1. Ca2GeSe4 (Ama2), on the lattice of Sr2GeSe4: r²SCAN+SOC calculated energy gap 2.01 eV
2. LiSrZnF6 (P312), -0.75% biaxial strain in the (0001) plane: rSCAN calculated energy gap 0.00 eV
3. Sr2ThLi2S5 (C2/m): HSE06 calculated energy gap 2.46 eV
4. ScTiB4 (P6/mmm): HSE06 calculated energy gap 0.00 eV
5. GaB2P3 (P3m1): HSE06 calculated energy gap 0.68 eV
6. H2HgF4 (C2/m), at 6 GPa: QSGW calculated energy gap 7.24 eV
7. perovskite CaSnO3: HSE06 calculated energy gap 4.19 eV [experiment: optical gap 4.44 eV (perovskite)]
8. Ta2Ti2GeSi (P4mm), +0.75% shear strain between [110] and [001]: LDA calculated energy gap 0.00 eV
9. KTlSe3 (Cmc21): LDA calculated energy gap 0.28 eV
10. Rb3Sc2AlSb3H3 (R3): r²SCAN0 calculated energy gap 3.13 eV
11. SiTe2 (I-42d), +0.8% uniaxial strain along [001]: r²SCANh calculated energy gap 1.83 eV
12. TaWMo2S8 (P3m1): rVV10 calculated energy gap 0.00 eV
13. ScInW2N6 (Pm), -1% biaxial strain in the (100) plane: GLLB-SC calculated energy gap 2.71 eV
14. CaCdC4N4S4 (C2): vdW-DF-cx calculated energy gap 2.76 eV
15. TeS (P1): HISS calculated energy gap 1.52 eV
16. Al5BN6 (P31m), +2% uniaxial strain along [0001]: DD-RSH-CAM calculated energy gap 6.68 eV
17. TiCu2Ir (Fm-3m): SCAN calculated energy gap 0.00 eV
18. SrAgI2Br (C2), on the lattice of BaAgI2Br: evGW0@r²SCAN calculated energy gap 4.48 eV
19. NiTa2O6 (C2/m): r2SCAN calculated energy gap 2.26 eV
20. hexagonal La2O3, -0.75% uniaxial strain along [1-100]: HSE06 calculated energy gap 5.28 eV [experiment: unstrained La2O3 (P-3m1): band gap 6.0 eV]
21. NbIr3 (Pm-3m), +2% uniaxial strain along [110]: PBEsol calculated energy gap 0.00 eV
22. RuRh3Al4 (P4/mmm): AM05 calculated energy gap 0.00 eV
23. Zn2Cd4SeTe5 (P3m1), +3% biaxial strain in the (0001) plane: r²SCAN50 calculated energy gap 3.50 eV
24. WSn3S3Se5 (P3m1): HSE06 calculated energy gap 0.00 eV